## Ba3Ag2S4 (barium silver sulfide) [C2/m]
r2SCAN+rVV10 results
field gradient Vzz (Ag): 4.09 ×10²¹ V/m²
field gradient's asymmetry (Ag): 0.74

## Zr-Rh-Au compound Zr2RhAu [P4/mmm]
r2SCAN results
nearest neighbours (Zr–Rh): 2.84 Å
nearest neighbours (Zr–Au): 2.99 Å

## alpha-BaCaAlF7
r2SCAN results
hole mass (along a): 24 m_e

## Y-Rh-Ir-In compound Y2RhIrIn4 [Amm2]
r2SCAN results
wavelength (dip in reflectance): 520 nm
reflectance (dip in reflectance): 47 %

## Pb2Al2Si2O9 [Pbcn]
r2SCAN results
elastic constant (C44): 75.0 GPa
elastic constant (C55): 64.7 GPa
elastic constant (C66): 60.7 GPa

## K2NiVSe4 (potassium nickel vanadium selenide) [Fddd]
r2SCAN+rVV10 shifted to the HSE06 gap results
refractive index at long wavelengths: 2.59
electronic permittivity: 6.70
refractive index at 589 nm: 2.54
birefringence at long wavelengths: 0.321
birefringence at 589 nm: 0.212
onset of direct absorption at 1 per μm: 1.83 eV

## RhGaSb (rhodium gallium antimonide) [F-43m]
r2SCAN results
mean Bader charge (Rh): -0.86 e
mean Bader charge (Ga): 0.52 e
mean Bader charge (Sb): 0.34 e

## Y-Ni-Pd-Al compound Y2NiPdAl4 [Amm2]
r2SCAN results
absorption of a small sphere in water (400 to 700 nm): 18 μm²/μm³
absorption of a small sphere in water (700 to 1350 nm): 4.9 μm²/μm³